Calculated properties

[TASK on r2SCAN+rVV10 geometries] Br-doped 2H-MoTe2 (P63/mmc) with 1.56% of Te sites substituted (4.1×10²⁰ cm⁻³), bulk, supercell with neutral dopants, fixed undoped r2SCAN+rVV10 lattice, Wyckoff site symmetry 3m, spin-orbit coupling omitted (remark: not checked against measurements; another form is close in energy, and other methods may prefer it; the sampled k-points may miss some valleys): Fermi level position above the CBM (pristine host, same electron density, compensating jellium) = 0.062 eV
[r2SCAN meta-GGA] InAlP2(P-4m2):Se_P 6.25%, 1.4×10²¹ cm⁻³, ordered alloy supercell, periodic charge-neutral doping, pristine r2SCAN lattice constants, SOC not included (remark: not checked against measurements; the sampled k-points may miss some valleys): Fermi level position above the CBM (pristine host, same electron density, compensating jellium) = 0.383 eV
[TASK on r2SCAN geometries] cubic BN (F-43m) doped with O on 6.25% of the N sites (5.3×10²¹ cm⁻³), neutral dopants arranged periodically, fixed undoped r2SCAN cell, without spin-orbit interaction (remark: not checked against measurements): εF − εc for rigid undoped-host bands at matched electron concentration = 1.193 eV, rigid-band density of states at the Fermi level of the undoped host at the same electron concentration = 7.5e+21 per eV per cm³
[HSE06 on r2SCAN geometries] GaSb (F-43m) with S on 6.25% of the Sb sites (1.1×10²¹ cm⁻³), periodic array of neutral dopants, at the undoped r2SCAN+rVV10 lattice, no spin-orbit coupling (remark: not checked against measurements; the sampled k-points may miss some valleys): Fermi level position above the CBM (pristine host, same electron density, compensating jellium) = 0.612 eV
[LAK on r2SCAN geometries] Pmc21 MgZnO2 doped with 2.6×10^21 cm^-3 F on O sites (6.25% substitution), ordered alloy, periodic array of neutral dopants, site beside 2 Mg and 2 Zn, at the undoped r2SCAN lattice, site symmetry m, no spin-orbit coupling (remark: not checked against measurements; another form is close in energy, and other methods may prefer it): height of the Fermi level above the conduction band bottom = 1.513 eV
[r2SCAN meta-GGA] F-43m GaP host with sulfur incorporated at 1.56% of the phosphorus lattice positions (3.9×10²⁰ cm⁻³), neutral dopants arranged periodically, fixed undoped r2SCAN cell, without spin-orbit interaction (remark: not checked against measurements; the sampled k-points may miss some valleys): Fermi level position above the CBM (pristine host, same electron density, compensating jellium) = 0.141 eV
[HSE06 on r2SCAN geometries] F-43m AlAs host with selenium incorporated at 1.56% of the arsenic lattice positions (3.4×10²⁰ cm⁻³), neutral dopants arranged periodically, fixed undoped r2SCAN cell, without spin-orbit interaction (remark: not checked against measurements): Fermi level position above the CBM (pristine host, same electron density, compensating jellium) = 0.228 eV
[TASK on r2SCAN geometries] CdTe (F-43m) with Al on 1.56% of the Cd sites (2.3×10²⁰ cm⁻³), periodic array of neutral dopants, at the undoped r2SCAN+rVV10 lattice, no spin-orbit coupling (remark: not checked against measurements): εF − εc for rigid undoped-host bands at matched electron concentration = 0.662 eV, rigid-band density of states at the Fermi level of the undoped host at the same electron concentration = 7.6e+20 per eV per cm³